Calculated properties

rev-vdW-DF2 run on lead(II) selenide in Cmcm, two-dimensional (2D) nanosheet, 3 layers finished: IP = 4.64 eV
DFT-PBEsol run on Hg3SeTe2(11-20) in P3m1, 6.8 Å film finished: IP = 5.01 eV
LAK run on α-PbF2 in Pnma, (010) surface, 9.6 Å film finished: IP = 6.34 eV
DFT-PBE run on rock-salt NaCl(110) in Fm-3m, 11.9 Å film finished: IP = 6.30 eV; vs measured: NaCl (Fm-3m): ionisation energy = 8.54 eV (photoelectric threshold)
PW91 run on Cu3BrI2(100) in Imm2, 8.5 Å film finished: IP = 4.19 eV
vdW-DF-C09 run on chromium(III) oxychloride, V_O^0 defect in a sheet, 24-atom cell finished: IP = 5.50 eV
PBE0@PBE run on AlGaN2(100) in P-4m2, 4.7 Å film finished: IP = 6.63 eV
DFT (r2SCAN) run on Cs2PtC2 in P-3m1, (11-20) surface, 11.2 Å film finished: IP = 1.89 eV